DFT results

| formula | symmetry | case | method | remark | result |
|---|---|---|---|---|---|
| threefold-coordinated Ge with two Si and one Ge neighbours and an unpaired dangling bond, near SiO₂ on relaxed Si₀.₅Ge₀.₅(001) | - | 0.9 Å into the Si0.5Ge0.5 from interface 1, total charge +1, reaction: Ge-H + H on an anion → bare Ge + H2 | HISS + transition-state theory with a kT/h prefactor | one path at one site in one model; the reactants have a lower arrangement; the same calculation in HSE06 missed its lab check | log10(kf/s⁻¹) with zero-point energy correction at 125 °C 4.8; log10(kf/s⁻¹) with zero-point energy correction at 400 °C 8.3 |
| CCHCHCO_ads on iridium (211) | - | - | rev-vdW-DF2 | - | minimum adsorbate–surface C–Ir distance 1.98 Å; minimum adsorbate–surface O–Ir distance 2.11 Å; longest C-C bond length in the adsorbate 1.45 Å; carbon–hydrogen bond length in the adsorbate 1.09 Å; carbon–oxygen bond length in the adsorbate 1.28 Å |
| (110) face of bare molybdenum | - | ordered monolayer of the sulfonic acid C12H26O3S (R-SO3H → RSO3* + ½ H2, R = dodecyl), 3.58 molecules per nm², 1 per cell | BEEF-vdW on rev-vdW-DF2 geometries | not checked against measurements | energy change per molecule on reaction of the gas with the uncoated surface (negative if energy is released) -2.85 eV; work function Φ of the uncoated substrate 4.79 eV |
| non-crystalline Al₂O₃ carrying 7.2 OH per nm² of surface | - | C atom (bonded to 3 H and In; one of 3 alike) of intact adsorbed InMe3, coverage 0.90 per nm² | r²SCAN+rVV10 | one small patch, and a learned potential made the glass; the surface is metastable, as it has a lower form; at best metastable, as a reacted form is lower; a bond of the surface opens | C-H bond distance 1.09 Å; C-In bond distance 2.19 Å; z − z(top heavy atom of the adsorbate-free surface) 0.5 Å |
| 0.25 ML O(hcp)/Ru(0001)-(2×2) | - | F atom (bonded to Ru of the surface) of reacted NF3 (split into FN (on Ru) and 2 × F (on Ru)), coverage 0.99 per nm² | r²SCAN ΔSCF on r²SCAN+rVV10 geometries | its lab check passed, but had no case like this; other products may be lower | binding energy Eb of the fluorine 1s level with respect to the Fermi energy after calibration to one experimental line 681.93 eV |
| gallium arsenide | F-43m | Na occupying an interstitial site at an APB on the (110) plane, after sliding sideways from the ideal structure, charge +1 | r²SCAN (VASP) | not checked against measurements | defect–fault interaction energy at the energetically preferred fault site, negative if attractive -0.029 eV; ΔE_seg (most favorable site near the fault, negative = segregation favored) -0.091 eV |
| OH(a) → H(a) + O(a) on the (111) face of rhodium precovered with oxygen at 9.9 atoms/nm² | - | 1.01 nm² cell | harmonic transition-state theory on RPBE//rev-vdW-DF2 | the layer rearranges into a higher form than its reference, and a lower one may exist; the search may have missed a lower arrangement of the layer | log10(kf/s⁻¹) at 200 °C -0.8; log10(kf/s⁻¹) at 300 °C 1.6; log10(kf/s⁻¹) at 400 °C 3.3 |
| non-crystalline SiO₂ with 4.1 surface OH groups per square nanometer | - | reaction Mo(cht)(CO)3 → Mo(cht)(CO)2* + CO (Mo(cht)(CO)3 = tricarbonyl(cycloheptatriene)molybdenum) at a full inhibitor layer of trimethoxy(propyl)silane (bound by Si(nPr)(OMe)3 + H* → SiC5H13O2* + CH4O; 2.8 per nm²), less one molecule per cell,, 1.45 nm² cell, gas at 10 Pa | transition-state theory on optB88-vdW//r²SCAN+rVV10 | not checked against measurements; from a constrained structure, not a true saddle; one patch of a glass that a learned potential made; the slab has a lower form; with estimated vibrations | log10 of the net rate per site in s⁻¹ at 150 °C, for this reaction in the absence of competing ones -5.3; log10 of the net rate per site in s⁻¹ at 250 °C, for this reaction in the absence of competing ones -4.4; log10 of the net rate per site in s⁻¹ at 350 °C, for this reaction in the absence of competing ones -3.9 |
| O vacancy near the a-Al₂O₃/ZnO(11-20) interface | - | 0.5 Å into the ZnO from interface 1, total charge 0, reaction: the O vacancy + H2 → 2 H on its cations | r2SCAN | one path at one site in one model; the H2 is bound to the site; not checked against measurements | IS energy referenced to the separated reactants, neutral site and gas-phase H₂ 0.58 eV; energy at the top of the minimum-energy path relative to the unreacted neutral site and isolated H₂ 1.29 eV; energy of the final state with respect to the neutral site plus free H₂ -0.11 eV |
| aqueous cleavage of the P-O bond of PO(OH)2-OPO(OH)2 (a cluster model of phosphosilicate glass) by water (helped by H3PO4) | - | 3 further explicit waters, etchant at 1 mol/L, direct path with no adduct | ωB97M-V/C-PCM//B3LYP-D4 | this method missed its lab check | ΔG‡(25 °C, largest rise from reactants or any earlier minimum) 121.9 kJ mol⁻¹; log₁₀(k_TST/s⁻¹) per bond (25 °C, [etchant] = 1 M) -8.6 |
| isolated neutral Ca–Cs diatomic system | - | lowest electronic state found, relative to the separate atoms | scalar-relativistic MP2 | not checked against measurements | interatomic potential at 0.9 Å 284.5 eV; interatomic potential at 1 Å 198.5 eV; interatomic potential at 1.1 Å 137.9 eV; interatomic potential at 1.2 Å 97.02 eV; interatomic potential at 1.3 Å 70.16 eV; interatomic potential at 1.4 Å 51.47 eV |
| aqueous-phase F⁻ attack that cleaves the Si–N bond of the SiN_x model cluster Si(OH)₃-NHSi(OH)₃ | - | 3 further explicit waters, etchant at 1 mol/L, associative path | ωB97M-V/SMD//B3LYP-D4 | this method missed its lab check; the change with temperature is unreliable; ωB97M-V's Si-N barriers are far below those from measured etch rates | ΔG‡(80 °C, largest rise from reactants or any earlier minimum) 66.3 kJ mol⁻¹; log₁₀(k_TST/s⁻¹) per bond (80 °C, [etchant] = 1 M) 3.1 |
| an isolated pair of neutral Ar and Pt atoms | - | lowest electronic state found, head-on collision, by centre-of-mass energy | scalar-relativistic r²SCAN | not checked against measurements; lacks spin-orbit coupling, which matters here | internuclear separation at closest approach for E = 1 eV 1.949 Å; internuclear separation at closest approach for E = 3 eV 1.781 Å; internuclear separation at closest approach for E = 10 eV 1.566 Å; internuclear separation at closest approach for E = 30 eV 1.340 Å; internuclear separation at closest approach for E = 100 eV 1.075 Å |
| (10-10) surface of AlN with one NH₂ group bonded to each outermost aluminum and one hydrogen atom to each outermost nitrogen | - | band of the antisymmetric N-H stretch of NH2 bonded to Al and Hf (one mode per cell) at the reacting site after the step N-H* + HfCl4 → N-HfCl3* + HCl, 0.9 nm² cell | HSE06-D3(BJ) | the product may have lower forms | average bond length for the stretching mode 1.017 Å |
| CH₃CH₂CH₂N(CH₃)CH₃* dissociation to CH₃CHCH₂N(CH₃)CH₃* + H* on the NiSi(111) surface exposing both Ni and Si | - | - | rev-vdW-DF2 | not checked against measurements | energy change of the surface reaction, each species adsorbed on its own -0.52 eV |
| interstitial C at the (101) twin boundary in C54 TiSi2 | - | one solute atom per 0.80 nm², with a the shortest axis and c the longest | RPBE | not checked against measurements | minimum segregation energy over all sites, referenced to an interstitial site in bulk TiSi₂ (negative = attractive) -1.00 eV |
| beta-gallium oxide | - | complex formed by a Ga vacancy and interstitial H (V_Ga–Hᵢ), in its lowest form at each charge | HSE06 | not checked against measurements | relaxation volume in charge state -1 with the Fermi level at the valence band maximum -2.6 Å^3; defect relaxation volume in charge state -1 at EF = E_CBM -10.0 Å^3 |
| Sc single atom + V_S(top) in free-standing 1H-TaS₂ monolayer | - | at the transition state for passing through | rev-vdW-DF2 | - | signed height from the midplane of the layer, positive above -0.17 Å; Sc Bader charge 1.56 e; Sc magnetic moment (Hirshfeld) 0.00 μB; total magnetic moment 0 μB; d_min(Sc–S) 2.39 Å; d_min(Sc–Ta) 3.03 Å |
| gas-phase reaction SeHI → SeH + I | - | - | a collision-limit estimate on CCSD(T)//PBE0-D3(BJ) | not checked against measurements; spin-orbit coupling is treated only roughly | log10 of an upper bound on the high-pressure rate constant in s⁻¹ at 200 °C -3.0; log10 of an upper bound on the high-pressure rate constant in s⁻¹ at 300 °C 0.1; log10 of an upper bound on the high-pressure rate constant in s⁻¹ at 400 °C 2.3 |
| m-hafnium oxide | - | Hf self-interstitial (Hfᵢ), net spin 0 μB at charge +2 and 1 μB at charge +1 | HSE06 | - | generalised configuration coordinate offset ΔQ between the +2 and +1 charge states 2.44 amu^½ Å; largest shift in atomic position between the relaxed +2 and +1 charge states 0.12 Å |
| aqueous cleavage of the Si-H bond of Si(SiH3)(NH2)(OH)-H (a cluster model of silicon with nitrogen) by HF | - | 3 further explicit waters, etchant at 1 mol/L, associative path | ωB97M-V/SMD//B3LYP-D4 | this method missed its lab check; the change with temperature is unreliable; probably overstates the barrier, as another protonated group would leave first | effective activation Gibbs energy at 80 °C (maximum rise above the lowest preceding minimum, reactants and off-path minima included) 99.5 kJ mol⁻¹; log₁₀(k_TST/s⁻¹) per bond (80 °C, [etchant] = 1 M) -1.9 |
| non-crystalline In–Ga–Zn oxide with [In]:[Ga]:[Zn] = 5:1:3 | - | O atom (bonded to 3 In; to 3 In and 1 Ga without the defect; 3.22 Å from the defect) at an O vacancy holding two H (charge +2; as one H on metal and a hydroxyl; the missing O was bonded to 3 In and 1 Zn; nearest metals In at 2.1 Å, In at 2.1 Å, In at 2.6 Å, Zn at 2.7 Å and In at 3.6 Å) | LAK on r²SCAN geometries | such values missed their lab check; a learned potential made the glass; includes a lasting rearrangement of the glass | electric quadrupole coupling constant C_Q of the O-17 nucleus 2.37 MHz |
| amorphous InGaZnO4 of low density (4.75 g/cm³) | - | O atom (bonded to 1 In, 1 Ga and 1 Zn; 3.08 Å from the defect) at an O vacancy (charge 0; the missing O was bonded to 2 In and 1 Zn; nearest metals In at 2.1 Å, In at 2.2 Å, Zn at 2.5 Å, Zn at 2.8 Å and Zn at 3.6 Å) | LAK on r²SCAN geometries | such values missed their lab check; a learned potential made the glass | electric quadrupole coupling constant C_Q of the O-17 nucleus 5.12 MHz |
| aqueous conversion of [Au(C2H8NO)(OH)(H2O)2]³⁺ (square planar, singlet, ligand bound by 1 amine N, protonated at alcohol O ×2) to [Au(C2H7NO)(H2O)3]³⁺ (square planar, singlet, ligand bound by 1 amine N, protonated at alcohol O) | - | balanced by liquid water; ligand, in any protonation state: ethanolamine | ωB97M-V/SMD//B3LYP-D4 with no outer waters | not checked against measurements; a structure keeps a stray imaginary mode | standard free energy change ΔG° at 25 °C 4.2 kJ mol⁻¹ |